Computed values

[RPBE on rescaled r2SCAN geometries] cubic aluminium in Fm-3m, #225, (111) cleavage with Cr replacing Al atoms at the fracture plane, Cr areal density 3.63 nm⁻², i.e. 1 per 4 in-plane primitive cells, uncharged cell, interlayer spacing 2.30 Å at the cut (remark: the same calculation in r2SCAN missed its lab check): change in the relaxed work of separation per Cr atom (its segregation energy from the crystal to the new surface, negative if it embrittles) = 0.23 eV, relative change in the relaxed work of separation (from the pure crystal's) = 8.5 %